Simulation summary

Compound & Symmetry & Case & Theory & Result \\
\hline
Fe4Al3GaGe4 & I4mm & - & PBEsol & electronic density of states near the Fermi level (within about 0.4 eV) 0.645 states/eV per atom; Hill shear modulus 81.28 GPa; VRH Young's modulus 205.1 GPa; maximum phonon frequency at Γ (simulation cell) 363.0 cm^-1; formation energy referenced to the P4/nmm phases of FeAlGe and FeGaGe -0.114 meV atom⁻¹; Hill-averaged Poisson ratio 0.262 \\
rhombohedral BiAlO$_{3}$ & R3c & - & PBEsol & Hill shear modulus 81.88 GPa; VRH Young's modulus 205.9 GPa; c$_{11}$ 308.5 GPa; c$_{12}$ 121.9 GPa; c$_{13}$ 52.44 GPa \\
LaRh2NiB & P4/mmm & - & LAK & calculated band gap E$_{g}$ 0.00 eV \\
K2CaSn2S4 & C2/m & +3.6% biaxial strain in the (100) plane, other dimensions held & r2SCAN & softest optical mode frequency at q = 0 (negative if unstable) 45.77 cm^-1 \\
Sr$_{5}$CaMg$_{2}$Ag$_{4}$ & I4/mmm & - & r2SCAN & softest optical mode frequency at q = 0 (negative if unstable) 38.24 cm^-1 \\
Ti$_{2}$HfCN$_{2}$ & Imm2 & lattice parameters set to Ti$_{2}$NbCN$_{2}$ values & HSE06 & calculated band gap E$_{g}$ 0.00 eV \\
Ir$_{3}$Cu & R-3m & - & HSE03 & electronic density of states near the Fermi level (within about 0.2 eV) 0.626 states/eV per atom; mean magnitude of the group velocity on the Fermi surface 6.759 10⁵ m/s \\
In$_{3}$GaAs$_{4}$ & P-4m2 & ε$_{biax}$ = -0.75% in the (110) plane & r2SCAN & softest optical mode frequency at q = 0 (negative if unstable) 48.27 cm^-1 \\